Simulation summary

Crystal, Symmetry, System, Functional, Remark, Result
amorphous HfO₂ with 6.7 OH/nm², -, "reaction O-H* + HfCp2Me2 → O-Hf(C5H5)2Me* + CH4 (HfCp2Me2 = bis(cyclopentadienyl)dimethylhafnium) at a full inhibitor layer of aniline (bound by aniline + OH* → C6H6N* + H2O; 4.2 per nm²), less one molecule per cell,, 1.19 nm² cell, gas at 10 Pa", transition-state theory on HSE06-D3(BJ)//r2SCAN+rVV10, "not checked against measurements; a surface atom is drawn up, over an unknown barrier; one patch of a glass that a learned potential made; with estimated vibrations", "base-10 logarithm of the per-site net rate in s⁻¹ at 150 °C, assuming no competing reactions -18.8; base-10 logarithm of the per-site net rate in s⁻¹ at 250 °C, assuming no competing reactions -15.7; base-10 logarithm of the per-site net rate in s⁻¹ at 350 °C, assuming no competing reactions -13.6"
"surface reaction AlH(CH₃)Cl_ads → Al(CH₃)Cl_ads + H_ads on Al₃Sc(111), Al/Sc termination", -, -, r2SCAN+rVV10//rev-vdW-DF2, the same calculation in rev-vdW-DF2 missed its lab check; the top lies below the separated reactants or products, forward activation barrier from the adsorbed reactant -0.01 eV; transition-state energy relative to the gas-phase reactant -1.88 eV
Rb + Tc system (two neutral atoms in free space), -, "lowest electronic state found, head-on collision, by centre-of-mass energy", scalar-relativistic Hartree-Fock, not checked against measurements, r_min(E = 3 eV) 2.305 Å; r_min(E = 10 eV) 1.819 Å; r_min(E = 30 eV) 1.484 Å; r_min(E = 100 eV) 1.167 Å; r_min(E = 300 eV) 0.911 Å; r_min(E = 1000 eV) 0.651 Å
monoclinic ZrO2, P21/c, "Al on Zr's site, charge -1, no free-carrier scattering, averaged over directions", PBEsol (partly with r2SCAN force constants) + T-matrix and Boltzmann transport, the same calculation in r2SCAN missed its lab check on dopants that give free carriers; the defect's scattering is probably a little low; the host's anharmonic force constants fit less well than usual, lattice contribution to the thermal conductivity at 300 K with 1 × 10¹⁷ defects per cm³ 10.7 W m-1 K-1; lattice thermal conductivity at 300 K for a defect concentration of 1 × 10¹⁸ cm⁻³ 10.7 W m-1 K-1; κ_L at 300 K with 1 × 10¹⁹ defects/cm³ 10.6 W m-1 K-1; lattice contribution to the thermal conductivity at 300 K with 1 × 10²⁰ defects per cm³ 9.49 W m-1 K-1; lattice thermal conductivity at 300 K for a defect concentration of 1 × 10²¹ cm⁻³ 5.88 W m-1 K-1
reduced-density amorphous InGaZnO₄ (ρ = 4.75 g cm⁻³), -, "O atom (bonded to 2 In and 1 Ga; 2.95 Å from the defect) at interstitial H (charge -1; as a hydroxyl; nearest metals Ga at 2.4 Å, Zn at 2.7 Å, In at 2.7 Å, In at 2.9 Å and Ga at 2.9 Å)", r2SCAN meta-GGA, "such values missed their lab check; a learned potential made the glass; it may ionize in a larger cell; metals trap two of the electrons, and in HSE06 such forms are almost never as stable as charge +1; the sign means little, as η is near 1", NQCC C_Q for ¹⁷O -4.30 MHz; asymmetry η_Q of the quadrupole coupling tensor 0.99
aqueous Si-N scission with F⁻ as the etching species (Si(NH₂)₃-N(CH₃)SiH₃ cluster for SiCN), -, "3 further explicit waters, etchant at 1 mol/L, associative path", r2SCAN-D4/SMD//B3LYP-D4, this method missed its lab check; ωB97M-V's Si-N barriers are far below those from measured etch rates, "Gibbs free energy barrier at 25 °C (largest rise from the reactants or any preceding minimum) 65.0 kJ/mol; log10 k (Eyring, per bond, k in s⁻¹, 25 °C, 1 M etchant) 1.4"
gas-phase reaction Ga(OtBu)3 + NH3 → Ga(NH2)(OtBu)2 + tBuOH, -, -, CCSD(T)//PBE0-D3(BJ), not checked against measurements, reaction enthalpy at 298 K 28.9 kJ/mol
Co(CH₃NC(CH₃)NCH₂)* on Al/Co-terminated CoAl(110), -, -, RPBE//rev-vdW-DF2, the same calculation in rev-vdW-DF2 missed its lab check; the program warned about an electronic state, "formation energy (reference phases: Co(s), CH₄(g), NH₃(g), H₂(g)) 5.91 eV"
tetragonal (P42/nmc) Hf0.5Zr0.5O2 with Si on 12.5% of the cation sites, -, "stress-free, one quasi-random Hf14Zr14Si4O64 cell", HSE06 on r2SCAN+rVV10 geometries, "not checked against measurements; the tetragonal cell is distorted, and is tetragonal only on average", theoretical E_g (counting any defect levels) 5.6 eV
clean Co(0001), -, "intact adsorbed MoCl5, coverage 1.19 per nm²", r2SCAN on r2SCAN+rVV10 geometries, "at best metastable, as a reacted form is lower", post-adsorption work function φ 5.51 eV
one added water molecule (whole or as two hydroxyls) in amorphous Ga-Zn oxide (Ga:Zn = 5:1), -, "at a site beside a void where it rests at charge 0 as two hydroxyls, with O bonded to Ga at 1.91 Å, Zn at 2.08 Å, and O bonded to Ga at 1.95 Å, Zn at 2.08 Å, Ga at 2.09 Å, Fermi level at the conduction band minimum, against water vapour", HSE06 hybrid DFT, "a learned potential made the glass; not checked against measurements, and a related check on crystals missed; without dispersion; one site in one model", formation energy of the defect in the 0 charge state -0.46 eV
antipolar orthorhombic (Pbca) HfO2 with Si on 6.25% of the cation sites, -, "clamped to the polar phase's (001) plane at -3% biaxial strain, in its own lowest orientation, one quasi-random Hf30Si2O64 cell", DFT (PBEsol), not checked against measurements, total energy relative to the ferroelectric orthorhombic (Pca2_1) film -30.9 meV per formula unit
C, Fd3̄m, interstitial Mg, DD-RSH-CAM, -, "r_min(Mg–C), charge state q = +2 1.72 Å; r_min(Mg–C), charge state q = +1 1.71 Å; r_min(Mg–C), charge state q = 0 1.71 Å"
"HCl adsorbed on Ge(100)-(2×1), with one H on each dimer atom", -, "coverage 0.78 per nm², intact", HSE06-D3//r2SCAN+rVV10, not checked against measurements, "energy of adsorption, negative when adsorption is favorable -0.25 eV"
α-Al2O3, R-3c, "interstitial O, net spin 1 μB at charge -1 and 0 μB at charge -2", HSE06 + one-dimensional multiphonon theory, "one charge is never the lowest (negative U); other routes probably dominate; depends on where the coupling is taken; such values missed their lab check badly, and real capture can be far faster", "σ_n (direct multiphonon, 300 K, q = -1) 4.6e-22 cm²; σ_n (direct multiphonon, 150 K, q = -1) 6e-23 cm²; σ_n (direct multiphonon, 450 K, q = -1) 1.7e-21 cm²; C_n (300 K, direct multiphonon capture, defect charge q = -1 before capture) 8.6e-15 cm³/s; local Arrhenius activation energy of the electron-capture cross-section σ_n at about 300 K, trap charge -1 before capture 0.08 eV"
CCHCH₂CCCHCHC* on Rh(211), -, -, rev-vdW-DF2, this method missed its lab check, "E_f (vs. CH₄(g), H₂(g)) 7.22 eV"